Computed values

Crystal & System & Method & Remark & Result \\
\hline
CH$_{3}$C(CH$_{2}$)N on the (001) face of Al/Cu-terminated η2-CuAl in the b < c < a setting & - & rev-vdW-DF2 & - & net QTAIM charge on the adsorbate -1.61 e; ΔΦ upon adsorption (1 adsorbate per 1.23 nm²) -0.22 eV; highest harmonic wavenumber of the adsorbate 3037 cm^-1 \\
CH$_{3}$CHCH$_{2}$ on the Ni-terminated (100) surface of δ-Ni$_{2}$Si (axes b < a < c) bearing 13.4 Si atoms per nm² & slab cell with a surface area of 1.05 nm² & rev-vdW-DF2 & the surface itself rearranges & net QTAIM charge on the adsorbate -1.23 e; ΔΦ$_{ads}$ -0.42 eV; highest harmonic wavenumber of the adsorbate 2994 cm^-1 \\
adsorbed H atom on the Si-terminated NbSi$_{2}$(10$\bar{1}$2) surface precovered with 11.7 O atoms/nm² & slab cell with a surface area of 1.53 nm² & rev-vdW-DF2 & the surface itself rearranges; the layer has a lower arrangement that the search missed; may include a further rebuilding of the surface & net QTAIM charge on the adsorbate -0.61 e; ΔΦ$_{ads}$ 0.00 eV; highest harmonic wavenumber of the adsorbate 1317 cm^-1 \\
ZnEt2 adsorbed on bare GaSb(110) & coverage 0.63 per nm², intact & r2SCAN+rVV10 & at best metastable, as a reacted form is lower in r2SCAN+rVV10 & net atoms-in-molecules (Bader) charge on the adsorbate -0.02 e; E$_{vac}$(after adsorption) − E$_{vac}$(before adsorption) -0.29 eV \\
PH$_{3}$ on the clean (001) surface of tetragonal β-Mo$_{2}$N-type W$_{2}$N & intact molecule, surface coverage 0.68 nm^-2 & r2SCAN+rVV10 & the surface is metastable, as it has a lower form; at best metastable, as a reacted form is lower in r2SCAN+rVV10 & net atoms-in-molecules (Bader) charge on the adsorbate -0.03 e; change in work function on adsorption (ΔΦ) -0.33 eV \\
Ni(PF3)4 adsorbed on Al/Ni-terminated NiAl(110) precovered with 7.3 CH3 per nm² & 1.64 nm² cell & rev-vdW-DF2 & - & net QTAIM charge on the adsorbate -0.06 e; ΔΦ$_{ads}$ -0.05 eV; highest harmonic wavenumber of the adsorbate 897 cm^-1 \\
Ru(CO)3 adsorbed on Al/Ru-terminated RuAl(110) & - & rev-vdW-DF2 & - & net QTAIM charge on the adsorbate -2.13 e; ΔΦ upon adsorption (1 adsorbate per 1.01 nm²) 0.64 eV; highest harmonic wavenumber of the adsorbate 1543 cm^-1 \\
NH$_{2}$ adsorbed on Cl-precovered Mo(321) with 7.2 Cl atoms per nm² & slab cell with a surface area of 1.11 nm² & rev-vdW-DF2 & - & net QTAIM charge on the adsorbate -0.43 e; ΔΦ$_{ads}$ -0.16 eV; highest harmonic wavenumber of the adsorbate 3401 cm^-1 \\
SiH$_{2}$Cl adsorbed on the silicon-terminated (112) face of tetragonal MoSi$_{2}$ already covered with 5.6 iodine atoms per square nanometer & slab cell with a surface area of 1.24 nm² & rev-vdW-DF2 & the surface itself rearranges; the layer rearranges into a higher form than its reference, and a lower one may exist; an adsorbed state may be short-lived; the search may have missed a lower arrangement of the layer & net QTAIM charge on the adsorbate -0.03 e; ΔΦ$_{ads}$ -0.13 eV; highest harmonic wavenumber of the adsorbate 2176 cm^-1 \\
HCO on Ru(10$\bar{1}$5) with 1.2 dmpd nm⁻² preadsorbed & 1.69 nm² cell, dmpd: 2,4-dimethylpentadienyl & rev-vdW-DF2 & - & net QTAIM charge on the adsorbate -0.85 e; ΔΦ$_{ads}$ -0.02 eV; highest harmonic wavenumber of the adsorbate 1926 cm^-1 \\
Si(OEt)4 adsorbed on W(110), with half a layer of O in threefold hollows (2×1) & intact molecule, surface coverage 0.88 nm^-2 & r2SCAN+rVV10 & - & net atoms-in-molecules (Bader) charge on the adsorbate 0.03 e; change in work function on adsorption (ΔΦ) -1.08 eV \\
SiHCl$_{2}$_ad on the CoSi(100) facet terminated by both Co and Si and already bearing CH$_{2}$CHCH$_{2}$ at a surface density of 3.4 nm⁻² & slab cell with a surface area of 1.17 nm² & rev-vdW-DF2 & the layer rearranges into a higher form than its reference, and a lower one may exist & net QTAIM charge on the adsorbate -0.23 e; ΔΦ$_{ads}$ 0.27 eV; highest harmonic wavenumber of the adsorbate 2043 cm^-1 \\
acetylacetone (enol) adsorbed on Ge(110), with one H on each top Ge atom & intact molecule, surface coverage 0.74 nm^-2 & r2SCAN+rVV10 & - & net atoms-in-molecules (Bader) charge on the adsorbate -0.02 e; E$_{vac}$(after adsorption) − E$_{vac}$(before adsorption) -0.28 eV \\
OH adsorbed at the bare (110) facet of RuO$_{2}$ & intact molecule, surface coverage 0.85 nm^-2 & r2SCAN+rVV10 & the slab's magnetism is unchecked; the slab's magnetism is probably much exaggerated & net atoms-in-molecules (Bader) charge on the adsorbate -0.40 e; change in work function on adsorption (ΔΦ) 0.25 eV; adsorbate spin magnetic moment from Hirshfeld partitioning (absolute value) 0.23 Bohr magnetons \\
SiH3SiH2 adsorbed on Si-terminated Mo3Si(110) precovered with 17.7 F per nm² & 1.35 nm² cell & rev-vdW-DF2 & the surface itself rearranges; the layer rearranges into a higher form than its reference, and a lower one may exist; an adsorbed state may be short-lived & net QTAIM charge on the adsorbate 0.39 e; ΔΦ$_{ads}$ -0.25 eV; highest harmonic wavenumber of the adsorbate 2212 cm^-1 \\
atomic Si on Rh(100) & - & rev-vdW-DF2 & - & net QTAIM charge on the adsorbate 0.76 e; ΔΦ upon adsorption (1 adsorbate per 1.16 nm²) -0.05 eV; highest harmonic wavenumber of the adsorbate 279 cm^-1 \\